Calculated properties

Formula; Space group; Theory; Formation energy [eV/atom]; experiment
monoclinic VB₂O₄; C2/c, no. 15; r²SCAN+U; -2.55; -
orthorhombic CaPbTi₂O₆; Amm2, no. 38; HSE06; -2.82; -
β-selenium(IV) oxide; -; r²SCAN+rVV10; -0.75; SeO2 (P42/mbc): formation enthalpy = -53.8 kcal/mol (298 K)
P4ON6; Pnnm; r2SCAN; -0.66; -
orthorhombic Ba₂Lu₂O₅; Ima2, no. 46; r²SCANh; -3.38; -
TaVO5; Pnma; r²SCAN+rVV10; -2.83; -
tetragonal ErCu₄Ge₂; P4₂/mnm, no. 136; r2SCAN; -0.35; -
tetragonal KNb₄O₆; P4/mmm, no. 123; r2SCAN; -2.48; -